P₄ScY₂Zr (#10); OFR2; density of states within about 0.2 eV of the Fermi level 0.224 states/eV per atom
GeTi₂ (#139); r²SCAN+SOC; density of states within about 0.2 eV of the Fermi level 0.609 states/eV per atom; mean Fermi velocity 2.331 10⁵ m/s
AuSnZnZr (#47); LDA; density of states within about 0.2 eV of the Fermi level 0.362 states/eV per atom; mean Fermi velocity 6.163 10⁵ m/s
3R-Se₂Ta, [1-100]–[11-20] shear strain: +3%; TM; density of states within about 0.2 eV of the Fermi level 0.780 states/eV per atom; mean Fermi velocity 2.687 10⁵ m/s
SeSiTh (#139), [110]–[001] shear strain: +4.5%; r²SCAN; density of states within about 0.2 eV of the Fermi level 0.111 states/eV per atom; energy relative to the unstrained cell 9.108 meV/atom; shear stress 2.738 GPa
WSeTe (C2/m), -3% biaxial strain in the (100) plane, other dimensions held; HSE06+D3(BJ); density of states within about 0.2 eV of the Fermi level 0.176 states/eV per atom; energy relative to the unstrained cell 33.13 meV/atom; mean in-plane stress, positive in tension -8.746 GPa
Zr2TaSiC4 (P3m1), -1.5% biaxial strain in the (11-20) plane; HSE06; density of states within about 0.2 eV of the Fermi level 0.363 states/eV per atom; energy relative to the unstrained cell 5.627 meV/atom; mean in-plane stress, positive in tension -4.192 GPa
CaSr₂Zn (#99); PBEsol+D3(BJ); density of states within about 0.2 eV of the Fermi level 0.945 states/eV per atom; mean Fermi velocity 3.294 10⁵ m/s
CuTiZr (#107); r²SCAN-L; density of states within about 0.2 eV of the Fermi level 0.646 states/eV per atom; mean Fermi velocity 3.199 10⁵ m/s
CdMnP (#129); SOGGA; density of states within about 0.2 eV of the Fermi level 0.604 states/eV per atom; spin polarisation near the Fermi level -20.71 %; largest spin moment on one atom 0.451 μB
PtTa (#129), under biaxial strain of -1.5% in the (100) plane; PBEsol; density of states within about 0.2 eV of the Fermi level 0.476 states/eV per atom; mean Fermi velocity 5.484 10⁵ m/s; energy relative to the unstrained cell 5.476 meV/atom; mean in-plane stress, positive in tension -3.490 GPa
YPt2Sn (Fm-3m); r²SCAN-L; density of states within about 0.2 eV of the Fermi level 0.493 states/eV per atom; mean Fermi velocity 7.434 10⁵ m/s
Ag₄In₃La₂Zn (#38); r²SCAN+SOC (remark: doubtful); density of states within about 0.2 eV of the Fermi level 0.587 states/eV per atom
S₂Ta (#166), under uniaxial strain of -2.4% in the [1-100] direction; LDA; density of states within about 0.2 eV of the Fermi level 0.455 states/eV per atom; mean Fermi velocity 5.666 10⁵ m/s; energy relative to the unstrained cell 6.152 meV/atom; uniaxial stress, positive in tension -4.384 GPa
NbAu3 (P4/mmm); vdW-DF3-opt2; density of states within about 0.2 eV of the Fermi level 0.570 states/eV per atom; mean Fermi velocity 5.938 10⁵ m/s
Al₃CuRu₂ (#156); rMS-RPBEl; density of states within about 0.2 eV of the Fermi level 0.559 states/eV per atom
L21 GaMnNi₂; WC; density of states within about 0.2 eV of the Fermi level 0.684 states/eV per atom; mean Fermi velocity 4.122 10⁵ m/s; spin polarisation near the Fermi level -30.78 %; largest spin moment on one atom 3.192 μB; vs measured: ordered moment = 3.86 μB (L2_1, for Mn)
InGaTe2 (P4/mmm), at 1.5 GPa; r²SCAN+rVV10 (remark: doubtful); density of states within about 0.2 eV of the Fermi level 0.421 states/eV per atom; mean Fermi velocity 8.237 10⁵ m/s
CuHfPdTi (#99); r²SCAN; density of states within about 0.2 eV of the Fermi level 0.526 states/eV per atom; mean Fermi velocity 3.950 10⁵ m/s; Drude plasma energy (mean over directions) 4.133 eV; Drude plasma energy (in the basal plane) 4.233 eV; Drude plasma energy (along c) 3.927 eV; resistivity times mean free path, ρλ (mean over directions) 13.01 10⁻¹⁶ Ω m²
As₂IrLa (#166); LDA; density of states within about 0.2 eV of the Fermi level 0.065 states/eV per atom
GeIrPtSi (#31); BEEF-vdW; density of states within about 0.2 eV of the Fermi level 0.162 states/eV per atom
Si7C (Amm2), +3.38% shear strain between [100] and [001]; vdW-DF-cx; density of states within about 0.2 eV of the Fermi level 0.102 states/eV per atom; energy relative to the unstrained cell 4.718 meV/atom; shear stress 2.508 GPa
GaO₃Ti (#148); PBEsol; density of states within about 0.2 eV of the Fermi level 0.413 states/eV per atom; spin polarisation near the Fermi level 78.79 %; largest spin moment on one atom 0.678 μB
AgF₆MgNa (#149); LDA (remark: doubtful: a missing or small moment may come from starting with too little spin, or none); density of states within about 0.2 eV of the Fermi level 1.051 states/eV per atom